Formula	Case	Functional	Remark	Electron affinity [eV]
CaMgSbI	isolated sheet, two layers, parallel, I over Sb	HSEsol	-	3.55
PbAt2	sheet, two layers, parallel, At over Pb	DFT-LDA	-	4.27
Te2Se	isolated sheet	HSE06+D3	doubtful	4.80
Po2Bi2S	isolated sheet, two layers, turned 180°, Po over Po	HSE12	-	4.20
Sb2SSe2	isolated sheet, two layers, turned 180°, Se over Se	optB88-vdW	-	5.11
Pb2Bi2S5	sheet, two layers, parallel, S over Bi	r2SCAN+rVV10	-	5.20
BSe (boron monoselenide)	isolated sheet, two layers, turned 180°, Se over a hollow	r2SCAN+rVV10	-	3.03
GaTeSiAs	sheet, two layers, parallel, Te over Te	HSE06+D3	doubtful	4.28
Mg2Ga2S5	isolated sheet	HSE06+D3	-	3.51
MgSnSi2O6	sheet, two layers, parallel, Sn over Si	HSE06+D3	doubtful	0.68
GaAlSeS	isolated sheet, two layers, turned 180°, Se over Se	HSE06+D3	doubtful	3.21
SnHgSe2	isolated sheet, two layers, parallel, Se over Sn	r2SCAN+D3(BJ)	doubtful	4.23
GeSb2Se4	isolated sheet	DFT-LDA	doubtful	5.74
SiP (silicon phosphide)	isolated sheet, two layers, parallel, P over Si	r²SCAN	-	4.53
LaFI2	isolated sheet, two layers, turned 180°, I over F	DFT-LDA	-	3.91
SnAt2	isolated sheet, two layers, turned 180°, At over At	MGGAC	-	3.55
Sc2Se3	sheet, two layers, parallel, Se over Se	r²SCAN	-	4.89
CrSCl	sheet, two layers, parallel, Cl over Cl	HSE	doubtful	5.50
PbZnSeTe	isolated sheet, two layers, turned 180°, Se over Te	r2SCAN+D3(BJ)	doubtful	4.24
Ag2BrI	isolated sheet, two layers, turned 180°, I over a hollow	rev-vdW-DF2	doubtful	5.09
LuOBr	sheet, two layers, turned 180°, Br over O	vdW-DF-C09	-	3.45
GaSe (gallium selenide)	isolated sheet	r2SCAN+D3(BJ)	-	3.62
WSTe	isolated sheet, two layers, parallel, S over W	HSE06@PBE	doubtful	2.72
ZrSeHI	sheet, two layers, parallel, Se over H	r²SCAN	doubtful	2.57
Te2As2S	isolated sheet, two layers, parallel, Te over Te	sX-LDA	-	4.23
Ca2In2S5	sheet, two layers, turned 180°, S over S	TASK	-	3.89
HfSSe	isolated sheet	r2SCAN+D3(BJ)	doubtful	4.89